First-principles data

With PET-OMat-S (machine-learned potential), we obtain for MgNi5AsP [C2/c] a VRH shear modulus G of 46.54 GPa, an E_VRH of 125.7 GPa, an ω_max(Γ) of the simulation cell of 423.7 cm-1, a MgNi5P2–MgNi5As2 mixing energy (Immm endmembers as reference) of 5.626 meV per atom, a Poisson's ratio from the Hill-averaged bulk and shear moduli of 0.351 and an aggregate compressional wave velocity VP of 5.460 km/s.
With HSE12s, we obtain for a substitutional chlorine impurity at the selenium site in Pd3Se4 [I4_1/amd] (substitution level 1/16) a density of states within about 0.4 eV of the Fermi energy of 0.361 states/eV per atom.
Calculations on Tm2Pd2In [P4/mbm] with r2SCAN+SOC yield a density of states within about 0.2 eV of the Fermi energy of 1.390 states/eV per atom, a highest spin magnetic moment among all atomic sites of 1.518 μ_B and a max. abs. orbital moment on a single atom of 0.979 μ_B.
With PBEsol, we obtain for the (100) surface plane of MgZnTe2 [Pna2_1] (11.4 Å thick layer) a surface energy σ of 0.31 J/m^2.
With r2SCAN+rVV10, we obtain for the (010) surface plane of Ti3MoCo2Si3 [Amm2] (16.1 Å thick layer) a surface energy σ of 3.01 J/m^2.
Calculations on a neutral hydrogen interstitial defect in copper germanium telluride [Cc] (36 atoms per supercell, pure elements as reference) with r2SCAN yield a defect formation energy of 1.19 eV.
With PBEsol, we obtain for Ti2Fe2IrRhAl2 [P-4m2] a calculated E_gap (HOMO-LUMO) of 0.035 eV.
With r2SCAN+rVV10, we obtain for a substitutional molybdenum impurity at the manganese site in V2CrMn [P4/mmm] (substitution level 1/8) a density of states within about 0.4 eV of the Fermi energy of 0.643 states/eV per atom.
Calculations on a substitutional antimony impurity at the germanium site in wurtzite-derived manganese germanium nitride (substitution level 1/8) with LDA yield a net spin magnetic moment per cell of 0.969 μ_B and a highest spin magnetic moment among all atomic sites of 4.443 μ_B.
Calculations on a substitutional indium impurity at the zirconium site in ZrSiC2 [P3m1] (substitution level 1/9) with r2SCAN+D3(BJ)-ATM+SOC yield a calculated widest gap in the density of states around EF of 0.897 eV and a calculated E_gap (HOMO-LUMO) of 0.000 eV.
With BEEF-vdW, we obtain for a neutral missing indium atom (site 2 of 4) in ZnIn5Te8 [C2] (28 atoms per supercell, pure elements as reference) (remark: doubtful: it includes the strain energy of another functional's geometry) a defect formation energy of 0.37 eV.
Calculations on the (101) surface plane of SrNi4Ga2 [I4/mcm] (13.1 Å thick layer) with HSE06 yield a calculated band gap of 0.00 eV.
Calculations on a neutral missing zirconium atom in ZrTiCu2Si4 [P4mm] (32 atoms per supercell, pure elements as reference) with PET-OMAD-S (machine-learned potential) yield a defect formation energy of 4.39 eV.
With r2SCAN+SOC, we obtain for the (100) surface plane of SrCu2As2 [P4/nmm] (4.2 Å thick layer) an E_vac − EF of 3.86 eV.
Calculations on a neutral missing arsenic atom in HfNi2As2 [P-3m1] (30 atoms per supercell, pure elements as reference) with AM05 (remark: doubtful: it includes the strain energy of another functional's geometry) yield a defect formation energy of 3.30 eV.
With r2SCAN, we obtain for a neutral missing zirconium atom (14-fold site) in Zr5Al2Sb [Fmmm] (calculated in a cell of 32 atoms) a density of states within about 0.4 eV of the Fermi energy of 0.935 states/eV per atom.
With HSE06, we obtain for a neutral missing oxygen atom in LaIr2O6 [P-31m] (calculated in a cell of 27 atoms) a net spin magnetic moment per cell of 8.999 μ_B and a highest spin magnetic moment among all atomic sites of 0.964 μ_B.
With HSE06, we obtain for Bi substituting for Ca (9-fold site) in Ca3Mg2Cu2As4 [P-3m1] (1 in 9) (remark: doubtful: it includes the strain energy of another functional's geometry) a substitution energy E_sub of 4.16 eV.
With r2SCAN, we obtain for BaRuV2O8 [P-3m1] a formation enthalpy of -2.39 eV atom⁻¹.
With HSE06, we obtain for KNa3O2 [Imma] an average volume per atom of 18.5 A^3/atom.
Calculations on Ti substituting for In in phi-AgIn2 [I4/mcm] (1 in 16) with HSEsol (remark: doubtful: the cell isn't fully relaxed) yield a density of states within about 0.4 eV of the Fermi energy of 0.357 states/eV per atom, a near-EF spin polarization of 6.70 %, a net spin magnetic moment per cell of 1.655 μ_B and a highest spin magnetic moment among all atomic sites of 1.534 μ_B.
Calculations on neutral gold on the silver site in Ag2AuGaF6 [C2/m] (calculated in a cell of 30 atoms) with PBE0-1/3 yield a calculated widest gap in the density of states around EF of 3.724 eV and a calculated E_gap (HOMO-LUMO) of 3.724 eV.
Calculations on a substitutional indium impurity at the magnesium site in MgRh2Al [P4/mmm] (substitution level 1/8) with r2SCAN yield a density of states within about 0.4 eV of the Fermi energy of 0.268 states/eV per atom.
With LDA, we obtain for Cu3Sn [P6_3/mmc] a density of states within about 0.2 eV of the Fermi energy of 0.256 states/eV per atom.